DFT results

compound; space group; case; method; remark; result
W4Se5Te3; Cm; +3.6% uniaxial strain along [010], other dimensions held; r2SCAN+D3(BJ); -; "directionally averaged hole effective mass (harmonic mean) 0.893 mₑ; strain energy per atom 14.21 meV per atom; axial stress under uniaxial loading (tensile positive) 5.441 GPa"
K3AsP2; C2/c; -; DFT (LDA); doubtful; directionally averaged hole effective mass (harmonic mean) 2.161 mₑ
NaAg2AlF6; Fm-3m; -; TASK; doubtful; directionally averaged hole effective mass (harmonic mean) 3.797 mₑ
C26H12Se8; P-1; -; optB88-vdW; -; directionally averaged hole effective mass (harmonic mean) 1.950 mₑ